PBEsol on HSE06 geometries predicts that the Sr–S complex (Sr_Hf–S_O) in m-HfO2 (charge -1, spin 1/2, on the O site with 3 Hf at a mean 2.08 Å, about C1 symmetry, nucleus: Hf with 6 O at 2.02 to 2.21 Å and 1 S at 2.49 Å, 2.49 Å from the atom with the most spin) (remark: this charge is never the stable one) has a net spin within the atom's Voronoi cell of 0.004 electrons.